Computed values

The (1 0 0) facet of RuNiP$_{6}$ [C2/m] (no spin) was studied in DFT-r2SCAN, where its specific surface energy equals 1.17 J/m^2.
Within DFT-r2SCAN, DyRh2B2(116) surface [I4/mmm, No. 139] is found to have a specific surface energy of 1.85 J/m^2.
Within r²SCAN+rVV10, the (2 2 1) facet of GaInRh$_{2}$ [Fm$\bar{3}$m] is found to have a specific surface energy of 1.72 J/m^2.
Within DFT-r2SCAN, the (3 3 1) facet of c-boron arsenide (remark: may be polar) is found to have a specific surface energy of 1.90 J/m^2.
The (0 1 1) facet of RbCsC$_{2}$O$_{4}$ [P2$_{1}$/c] was studied in r²SCAN+rVV10, where its specific surface energy equals 0.34 J/m^2.
The (0 1 0) facet of potassium pyrosulfate [C2/c] was studied in DFT-r2SCAN, where its specific surface energy equals 0.22 J/m^2.
Within DFT-r2SCAN, the (1 1 1) facet of HfTh$_{3}$O$_{8}$ [Pm$\bar{3}$m] is found to have a specific surface energy of 0.83 J/m^2.
Within DFT-r2SCAN, the (1 1 0) facet of VHgAgO$_{4}$ [C2/c] is found to have a specific surface energy of 0.40 J/m^2.
The (100) surface of La3Lu2Al3O12 [Ia-3d] was studied in DFT-r2SCAN, where its specific surface energy equals 1.48 J/m^2.
Within DFT-r2SCAN, the (21-31) surface of Fe2P-type Pt2Ge [P-62m] is found to have a specific surface energy of 1.27 J/m^2.
The (10$\bar{1}$0) facet of PbBaSi$_{3}$O$_{9}$ [P$\bar{6}$c2] was studied in DFT-r2SCAN (remark: may be polar), where its specific surface energy equals 1.14 J/m^2.
The (1 0 1) facet of lanthanum beryllate [C2/c] was studied in DFT-r2SCAN, where its specific surface energy equals 1.28 J/m^2.
The (1 2 1) facet of PtSr$_{2}$O$_{3}$ [Imm2] was studied in r²SCAN+rVV10 (remark: may be polar), where its specific surface energy equals 1.18 J/m^2.
Within DFT-r2SCAN, the (010) surface of LiSr4SiS4 [Pban] is found to have a specific surface energy of 0.40 J/m^2.
Within DFT-r2SCAN, the (1 0 1) facet of Pt$_{5}$Si$_{4}$ [I4/m] is found to have a specific surface energy of 1.29 J/m^2.
The (122) surface of CaBiZnVO6 [Ama2] was studied in DFT-r2SCAN, where its specific surface energy equals 0.63 J/m^2.
The (0001) surface of CsNi2Te3 [R-3m] (no spin) was studied in r²SCAN+rVV10, where its specific surface energy equals 0.20 J/m^2.
Within DFT-r2SCAN, the (1 0 $\bar{1}$) facet of AuAgSe [C2/m] is found to have a specific surface energy of 0.35 J/m^2.
Within DFT-r2SCAN, the (0 0 1) facet of Ti$_{3}$Sc$_{2}$C$_{2}$N$_{3}$ [I4/mmm] is found to have a specific surface energy of 1.23 J/m^2.
The (1 0 1) facet of TiHf$_{23}$O$_{24}$N$_{16}$ [Pmm2] was studied in DFT-r2SCAN, where its specific surface energy equals 1.37 J/m^2.
Within r²SCAN+rVV10, the (10$\bar{1}$1) facet of alpha-sodium disulfide is found to have a specific surface energy of 0.46 J/m^2.
The (1 0 0) facet of orthorhombic lanthanum rhodate was studied in DFT-PBEsol, where its specific surface energy equals 1.42 J/m^2.
Within r²SCAN+rVV10, the (2 1 1) facet of In$_{3}$OTe [Pm$\bar{3}$m] (remark: perhaps lowered by a distortion) is found to have a specific surface energy of 0.11 J/m^2.
The (1 0 0) facet of BYNO [Fm$\bar{3}$m] was studied in DFT-r2SCAN, where its specific surface energy equals 1.09 J/m^2.